First-principles data

RPBE gives W diffusion along the Σ9 (114)[1-10] symmetric tilt grain boundary in bcc Mo (remark: the same calculation in r2SCAN missed its lab check) an E<sub>seg</sub> relative to the most stable bulk Mo site (negative = bound) of 0.00 eV.